gaseous AlH(SiH3), name: hydrido(silyl)aluminium by binary-encounter-Bethe (BEB) theory on Hartree-Fock orbitals with an ωB97M-V threshold (remark: not checked against measurements) → total EI cross section (8 eV) 0.186 Å², total EI cross section (10 eV) 0.701 Å², total EI cross section (12 eV) 1.43 Å², total EI cross section (15 eV) 2.88 Å², total EI cross section (20 eV) 5.23 Å², total EI cross section (30 eV) 7.87 Å²